## FeMnSSe [R3m], (11-20) surface plane, t<sub>film</sub> = 5.2 Å
WC results
N(E) within ~0.2 eV of E<sub>F</sub>: 0.758 states/eV per atom
spin polarisation near the Fermi level: -18.20 %
largest local magnetic moment (spin contribution): 3.547 Bohr magnetons